Simulation summary

ZnTe [F-43m], La on Zn's site
functional: r2SCAN+rVV10 with HSE06 band edges
remark: a further charge may be stable; this method missed its lab check
highest stable charge: 1 e
lowest stable charge: 0.00 e

cubic Cu [Fm-3m, No. 225], shear plane (111), shear direction [11-2], constant isotropic confining pressure 4 GPa, all other stresses relaxed, stress and strain zeroed after pressurization
functional: r2SCAN
distance between the Cu-Cu neighbours that the load stretches most (at 0% shear strain): 2.507 Å
distance between the Cu-Cu neighbours that the load stretches most (at 1.4% shear strain): 2.522 Å
distance between the Cu-Cu neighbours that the load stretches most (at 3.5% shear strain): 2.543 Å
distance between the Cu-Cu neighbours that the load stretches most (at 7% shear strain): 2.581 Å
distance between the Cu-Cu neighbours that the load stretches most (at 10.5% shear strain): 2.618 Å
distance between the Cu-Cu neighbours that the load stretches most (at 12.2% shear strain): 2.637 Å